tetragonal MnPdNiGa (1 0 0) (I$\bar{4}$m2, no. 119), 5.7 Å film by r2SCAN → surface formation energy 1.66 J m-2
hexagonal NbPdSi (10$\bar{1}$0) (P$\bar{6}$2m, no. 189), 3.7 Å film by LDA (remark: doubtful: it includes the strain energy of another functional's geometry) → surface formation energy 2.57 J m-2
tetragonal RhNi$_4$ (1 0 1) (I4/m, no. 87), 9.0 Å film by r2SCAN → surface formation energy 2.53 J m-2
monoclinic Na$_2$CrF$_4$ (0 1 0) (P2$_1$/c, no. 14), 9.4 Å film by SCAN+rVV10 (remark: doubtful: it includes the strain energy of another functional's geometry) → surface formation energy 0.53 J m-2
hexagonal Cr$_2$MoVN$_4$ (11$\bar{2}$0) (P$\bar{6}$m2, no. 187), 4.1 Å film by MACE-MPA-0 (machine-learned potential) → surface formation energy 1.90 J m-2
tetragonal CrFe$_2$Al (1 1 0) (P4/mmm, no. 123), 7.8 Å film by r2SCAN (remark: doubtful) → surface formation energy 1.82 J m-2
BaAu2AgGa (I-4m2), (100) surface, 8.9 Å film by r2SCAN+SOC (remark: doubtful: it includes the strain energy of another functional's geometry) → surface formation energy 0.76 J m-2
hexagonal MgYTl (10$\bar{1}$0) (P$\bar{6}$2m, no. 189), 12.9 Å film by PBEsol → surface formation energy 1.28 J m-2
tetragonal TaWMo$_2$ (1 1 0) (P4/mmm, no. 123), 4.5 Å film by HSE06 (remark: doubtful: it includes the strain energy of another functional's geometry) → surface formation energy 3.29 J m-2
LaMoO4 (C2/c), (010) surface, 11.4 Å film by r2SCAN → surface formation energy 0.85 J m-2
orthorhombic GeSiCSn (1 0 0) (Pmm2, no. 25), 16.2 Å film by LDA (remark: doubtful: it includes the strain energy of another functional's geometry) → surface formation energy 0.68 J m-2
tetragonal CsKS (1 0 0) (P4/nmm, no. 129), 15.1 Å film by r2SCAN+D3(BJ) → surface formation energy 0.35 J m-2
Ti (R-3m), (11-20) surface, 5.8 Å film by LDA (remark: doubtful: it includes the strain energy of another functional's geometry) → surface formation energy 2.14 J m-2; vs measured: Ti (phase not stated): mean surface energy = 1.7 J/m² (high temperature, printed temperature unit doubtful)
Ba4MgIn (P4/mmm), (110) surface, 9.0 Å film by SevenNet-l3i5 (machine-learned potential) → surface formation energy 0.19 J m-2
monoclinic Pd$_4$AuIn (1 0 0) (C2/m, no. 12), 12.6 Å film by HISS (remark: doubtful: it includes the strain energy of another functional's geometry) → surface formation energy 1.34 J m-2
trigonal HgZn$_3$STe$_3$ (11$\bar{2}$0) (P3m1, no. 156), 4.2 Å film by HSE12s (remark: doubtful: it includes the strain energy of another functional's geometry) → surface formation energy 0.10 J m-2
tetragonal Ba$_2$Y$_2$Ge$_2$O (1 0 0) (I4/mmm, no. 139), 7.0 Å film by HISS (remark: doubtful: it includes the strain energy of another functional's geometry) → surface formation energy 1.07 J m-2
Pb3S2I2 (C2/m), (001) surface, 16.2 Å film by HISS+SOC (remark: doubtful: it includes the strain energy of another functional's geometry) → surface formation energy 0.04 J m-2
tetragonal Y$_4$RuNi$_3$ (1 1 0) (P4/mmm, no. 123), 7.1 Å film by PBEsol → surface formation energy 1.44 J m-2
tetragonal Hf$_3$P (1 1 0) (I$\bar{4}$, no. 82), 15.0 Å film by PBEsol → surface formation energy 2.10 J m-2
orthorhombic SnZrS$_3$ (0 1 0) (Pnma, no. 62), 7.4 Å film by PBEsol → surface formation energy 0.56 J m-2
C54 RuAl$_2$ (1 0 0), 10.6 Å film by PBEsol → surface formation energy 2.60 J m-2
CrIr3 (Pm-3m), (311) surface, 6.8 Å film by rMS-RPBEl (remark: doubtful: it includes the strain energy of another functional's geometry) → surface formation energy 3.31 J m-2
rhombohedral NiCu$_3$Al$_3$ (11$\bar{2}$0) (R3m, no. 160), 6.7 Å film by LDA (remark: doubtful: it includes the strain energy of another functional's geometry) → surface formation energy 1.64 J m-2
tetragonal Li$_2$CN$_2$ (1 0 0) (I4/mmm, no. 139), 7.3 Å film by PET-OMAD-S (machine-learned potential) → surface formation energy 0.39 J m-2
Sr2MgIn2 (P4/mbm), (100) surface, 15.8 Å film by HSE06 (remark: doubtful: it includes the strain energy of another functional's geometry) → surface formation energy 0.62 J m-2
tetragonal ZrPd$_5$Ag$_2$ (1 0 0) (I4/mmm, no. 139), 4.0 Å film by PBEsol → surface formation energy 1.75 J m-2
orthorhombic ScNiAl$_2$ (0 0 1) (Cmcm, no. 63), 13.3 Å film by HSE06 (remark: doubtful: it includes the strain energy of another functional's geometry) → surface formation energy 2.10 J m-2
monoclinic CdZn$_4$Te$_5$ (0 1 0) (Cm, no. 8), 8.7 Å film by r2SCAN → surface formation energy 0.29 J m-2
rhombohedral Ta$_2$AlC (11$\bar{2}$0) (R3m, no. 160), 9.2 Å film by SevenNet-l3i5 (machine-learned potential) → surface formation energy 2.19 J m-2
NpNi2Ge2 (I4/mmm), (100) surface, 6.0 Å film by MACE-MPA-0 (machine-learned potential) (remark: not the ground state) → surface formation energy 1.45 J m-2
orthorhombic ScGa$_2$N$_3$ (1 1 0) (Cmc2$_1$, no. 36), 9.7 Å film by r2SCAN → surface formation energy 1.58 J m-2